Simulation summary

Zn_In in MgPt2In in P4/mmm, #123 (1 in 8) was studied in PET-OMat-S (machine-learned potential), where its energy of substitution equals -0.3 eV.